Q: What does SevenNet-l3i5 (machine-learned potential) give for Mg3Zn3S2Se4 (space group Cm)?
A: The bulk modulus K is 53 GPa.

Experiment gives IrTi (phase not stated) a band gap of 0 eV (a metal, no gap).
Q: What does AM05 give for tetragonal IrTi?
A: The calculated band gap E$_g$ is 0.00 eV.